{"formula": "clean (110) surface of molybdenum", "case": "surface Mo atom (bonded to 10 Mo, and to Cl of the adsorbate; level with the adsorbate-free surface's top heavy atom; one of 6 alike) beside the adsorbed product of the step MoCl5 → MoCl4* + Cl*, surface coverage 0.89 nm⁻²", "xc": "r2SCAN on r2SCAN+rVV10 geometries", "remark": "the product may have lower forms", "net Bader charge of the molybdenum atom in the ground state [e]": 0.06, "Bader charge of Mo with the core hole (hole charge included) [e]": -0.36, "peak-to-peak variation of the initial-state molybdenum 3d5/2 shift among like atoms [eV]": 0.27}